According to r2SCAN+rVV10, the (11-2) surface plane of MoZn4In8Sn3Sb15Te (#6) has a surface energy per unit area of 0.58 J m-2. At the DFT-r2SCAN level, Tb3H5Se2 (P63/mmc) shows an E_f of -1.31 eV/atom. At the DFT-HSE06 level, Rb2WSe4 (#62) shows an E_f of -0.90 eV/atom. At the DFT-r2SCAN level, Ni2RhSi6 (#71) shows a bulk modulus of 174 GPa. According to DFT-r2SCAN, full-Heusler Ru2HfAl has a mean formation energy of a set of vacancies of 2.37 eV. According to DFT-r2SCAN, Cu2GeTe3 (#44) has a shear modulus μ of 25 GPa and a tensile modulus of 66 GPa. At the r2SCAN+rVV10 level, RuC16S7F48 (#8) (remark: the magnetic order is undecided) shows a largest local moment of 0.89 Bohr magnetons, a magnetisation μ0M of 0.02 T and a ferromagnetic stabilization energy relative to the lowest competing magnetic order of 0.0 meV per magnetic atom. According to DD-r2SCANH with spin-orbit coupling, NbReO6 (#11) has a theoretical band gap of 2.53 eV. At the r2SCAN+rVV10 level, Ni2Mn2Th5N9 (#71) shows an E_f of -1.43 eV/atom. According to r2SCAN+U, PdMoO4 (#15) has a V/N of 16.2 A^3/atom. At the DFT-HSE06 level, Si35C37 (P-4m2) shows a magnetization M of 0.00 μB per atom. At the DFT-r2SCAN level, Pt5AgSn2 (#123) shows a bulk modulus of 197 GPa.